DFT results

a-SiO2 (4.1 OH/nm²), reaction O-[C10H23Si]* + Ru(EtCp)2 → O-Ru(EtCp)* + [C10H23Si]EtCp (Ru(EtCp)2 = bis(ethylcyclopentadienyl)ruthenium) at a full inhibitor layer of (dimethylamino)dimethyl(octyl)silane (bound by SiMe2(nOct)(NMe2) + H* → SiC10H23* + C2H7N; 2.8 per nm²), less one molecule per cell,, surface cell area 1.45 nm², p = 10 Pa | transition-state theory on ωB97M-V//r2SCAN+rVV10 (remark: not checked against measurements; from a constrained structure, not a true saddle; one patch of a glass that a learned potential made; the final products' energy is unknown; the reference layer relaxed to a lower form; the slab has a lower form; with estimated vibrations) | log10 of the net turnover frequency in s⁻¹ at 150 °C, neglecting competing reactions -60.3 | log10 of the net turnover frequency in s⁻¹ at 250 °C, neglecting competing reactions -49.4 | log10 of the net turnover frequency in s⁻¹ at 350 °C, neglecting competing reactions -42.0
β-Si3N4(0001) surface with OH and NH densities of 6.0 and 6.0 nm⁻², respectively, reaction O-H* + Si(nPr)(OMe)3 → O-Si(nPr)(OMe)2* + MeOH (Si(nPr)(OMe)3 = trimethoxy(propyl)silane), surface cell area 1.50 nm², p = 10 Pa | transition-state theory on r2SCAN+rVV10 (remark: this method missed its lab check on sticking probabilities; a lower path may exist; the slab has a lower form) | log10 of the net turnover frequency in s⁻¹ at 150 °C, neglecting competing reactions -5.7 | log10 of the net turnover frequency in s⁻¹ at 250 °C, neglecting competing reactions -5.4 | log10 of the net turnover frequency in s⁻¹ at 350 °C, neglecting competing reactions -5.1 | log10 of the net turnover frequency in s⁻¹ at 450 °C, neglecting competing reactions -4.9
bare W-terminated WC(0001), reaction HfCl4 → HfCl3* + Cl* at a full inhibitor layer of (dimethylamino)trimethylsilane (bound by SiMe3(NMe2) → SiC4H12N* + CH3*; 1.1 per nm²), surface cell area 0.88 nm², p = 10 Pa | transition-state theory on rev-vdW-DF2//r2SCAN+rVV10 (remark: not checked against measurements; the product can fall back, so it assumes a further step that takes 1 s; with estimated vibrations) | log10 of the net turnover frequency in s⁻¹ at 150 °C, neglecting competing reactions -0.7 | log10 of the net turnover frequency in s⁻¹ at 250 °C, neglecting competing reactions -0.6 | log10 of the net turnover frequency in s⁻¹ at 350 °C, neglecting competing reactions -0.8
a-HfO2 (6.7 OH/nm²), reaction Si3H8 → SiH2(SiH3)* + SiH3*, surface cell area 1.19 nm², p = 10 Pa | transition-state theory on r2SCAN+rVV10 (remark: this method missed its lab check on sticking probabilities; a higher saddle may lie on the way; a lower path may exist; one patch of a glass that a learned potential made; other bonds change too; the product can fall back, so it assumes a further step that takes 1 s; with estimated vibrations) | log10 of the net turnover frequency in s⁻¹ at 150 °C, neglecting competing reactions -8.8 | log10 of the net turnover frequency in s⁻¹ at 250 °C, neglecting competing reactions -10.0 | log10 of the net turnover frequency in s⁻¹ at 350 °C, neglecting competing reactions -10.8 | log10 of the net turnover frequency in s⁻¹ at 450 °C, neglecting competing reactions -11.3
pristine TiN(100), reaction Mo(CO)6 → Mo(CO)5* + CO* at a full inhibitor layer of aniline (bound by aniline → C6H6N* + ½ H2; 4.5 per nm²), surface cell area 1.78 nm², p = 10 Pa | transition-state theory on rev-vdW-DF2//r2SCAN+rVV10 (remark: not checked against measurements; from a constrained structure, not a true saddle; the final products' energy is unknown; the inhibitors move aside, over an unknown barrier; with estimated vibrations) | log10 of the net turnover frequency in s⁻¹ at 150 °C, neglecting competing reactions -52.9 | log10 of the net turnover frequency in s⁻¹ at 250 °C, neglecting competing reactions -43.2 | log10 of the net turnover frequency in s⁻¹ at 350 °C, neglecting competing reactions -36.5
amorphous Al2O3 with 7.2 OH per nm², reaction O-H* + MoO2Cl2 → O-MoO2Cl* + HCl at a full inhibitor layer of pinacolborane (bound by HBpin + H* → BC6H12O2* + H2; 2.7 per nm²), 1.11 nm² cell, gas at 10 Pa | transition-state theory on r2SCAN+rVV10 (remark: not checked against measurements; from a constrained structure, not a true saddle; one patch of a glass that a learned potential made; the slab has a lower form; with estimated vibrations) | log10 of the net turnover frequency in s⁻¹ at 250 °C, neglecting competing reactions -4.2 | log10 of the net turnover frequency in s⁻¹ at 400 °C, neglecting competing reactions -3.5 | log10 of the net turnover frequency in s⁻¹ at 550 °C, neglecting competing reactions -3.0
clean Ru(0001) surface, reaction C8H10N* + H2 → PhNMe2 + H* at a full inhibitor layer of N,N-dimethylaniline (bound by PhNMe2 → C8H10N* + ½ H2; 1.9 per nm²), surface cell area 1.57 nm², p = 10 Pa | transition-state theory on optB88-vdW//r2SCAN+rVV10 (remark: r2SCAN+rVV10 missed its lab check on layers' densities and losses; a lower path may exist; the loss may only thin the layer; the saddle may be that of another motion) | log10 of the net turnover frequency in s⁻¹ at 150 °C, neglecting competing reactions -7.3 | log10 of the net turnover frequency in s⁻¹ at 250 °C, neglecting competing reactions -4.0 | log10 of the net turnover frequency in s⁻¹ at 350 °C, neglecting competing reactions -1.9 | log10 of the net turnover frequency in s⁻¹ at 450 °C, neglecting competing reactions -0.6
hydroxylated hexagonal La2O3(0001) (10.0 OH/nm²), reaction O-H* + HfCl4 → O-HfCl3* + HCl at a full inhibitor layer of aniline (bound by aniline + OH* → C6H6N* + H2O; 3.3 per nm²), surface cell area 1.20 nm², p = 10 Pa | transition-state theory on optB88-vdW//r2SCAN+rVV10 (remark: not checked against measurements; from a constrained structure, not a true saddle; the slab has a lower form; the surface has many forms, and lower ones may exist; with estimated vibrations) | log10 of the net turnover frequency in s⁻¹ at 150 °C, neglecting competing reactions -6.9 | log10 of the net turnover frequency in s⁻¹ at 250 °C, neglecting competing reactions -5.5 | log10 of the net turnover frequency in s⁻¹ at 350 °C, neglecting competing reactions -4.6
wurtzite CoO(0001) with 5.7 bridging OH per nm² (a model of cobalt's native oxide), reaction Ru(tmm)(CO)3 → Ru(tmm)(CO)2* + CO (Ru(tmm)(CO)3 = tricarbonyl(trimethylenemethane)ruthenium) at a full inhibitor layer of butylphosphonic acid (bound by BuPO3H2 → PC4H10O3* + H*; 2.8 per nm²), less one molecule per cell,, 1.40 nm² cell, gas at 10 Pa | transition-state theory on r2SCAN+rVV10 (remark: not checked against measurements; a product has no bond to the surface, and might desorb; an unconfirmed saddle; the separated products may be too high; with estimated vibrations) | log10 of the net turnover frequency in s⁻¹ at 150 °C, neglecting competing reactions -10.3 | log10 of the net turnover frequency in s⁻¹ at 250 °C, neglecting competing reactions -8.4 | log10 of the net turnover frequency in s⁻¹ at 350 °C, neglecting competing reactions -7.1
amorphous Ta2O5 with 4.7 OH per nm², carrying the product of O-H* + MoO2(acac)2 → O-MoO2(acac)* + Hacac, reaction MoO2(acac)* + H2 → MoHO2* + Hacac, 1.27 nm² cell, gas at 10 Pa | transition-state theory on rev-vdW-DF2//r2SCAN+rVV10 (remark: not checked against measurements; one patch of a glass that a learned potential made; the precursor's own reaction is doubtful; the reference surface relaxed to a lower form; the slab has a lower form) | log10 of the net turnover frequency in s⁻¹ at 150 °C, neglecting competing reactions -12.4 | log10 of the net turnover frequency in s⁻¹ at 250 °C, neglecting competing reactions -9.5 | log10 of the net turnover frequency in s⁻¹ at 350 °C, neglecting competing reactions -7.5 | log10 of the net turnover frequency in s⁻¹ at 450 °C, neglecting competing reactions -6.0
clean C54-TiSi2(001) surface, reaction [C2H5O]* + MoCl5 → Cl* + [C2H5O]MoCl4* at a full inhibitor layer of ethanol (bound by EtOH → C2H5O* + H*; 5.1 per nm²), less one molecule per cell,, surface cell area 1.57 nm², p = 10 Pa | transition-state theory on rev-vdW-DF2//r2SCAN+rVV10 (remark: not checked against measurements; from a constrained structure, not a true saddle; the product can fall back, so it assumes a further step that takes 1 s; the slab has a lower form; with estimated vibrations) | log10 of the net turnover frequency in s⁻¹ at 250 °C, neglecting competing reactions -5.2 | log10 of the net turnover frequency in s⁻¹ at 400 °C, neglecting competing reactions -4.0 | log10 of the net turnover frequency in s⁻¹ at 550 °C, neglecting competing reactions -5.6
bare W(110), reaction Si2Cl6 → Si2Cl5* + Cl* at a full inhibitor layer of butanethiol (bound by BuSH → C4H9S* + ½ H2; 6.1 per nm²), 1.48 nm² cell, gas at 10 Pa | transition-state theory on rev-vdW-DF2//r2SCAN+rVV10 (remark: not checked against measurements; from a constrained structure, not a true saddle; the final products' energy is unknown; the inhibitors move aside, over an unknown barrier; with estimated vibrations) | log10 of the net turnover frequency in s⁻¹ at 250 °C, neglecting competing reactions -66.1 | log10 of the net turnover frequency in s⁻¹ at 400 °C, neglecting competing reactions -51.5 | log10 of the net turnover frequency in s⁻¹ at 550 °C, neglecting competing reactions -42.2